Calculated properties

r2SCAN+rVV10 gives a Cl atom (in Cl4Mo; bonded to Mo, and to 3 Ti of the surface; one of 3 alike) of the adsorbed product of the step MoCl5 → MoCl4* + Cl* on bare Ti(0001) (coverage 0.84 per nm²) (remark: the product may have lower forms) a d_Cl-Mo of 2.57 Å, a shortest Cl–Ti bond length to the surface of 2.52 Å, a largest Cl(adsorbate)–Ti(surface) bond distance of 2.63 Å and a vertical distance above the highest heavy atom of the adsorbate-free surface of 1.8 Å.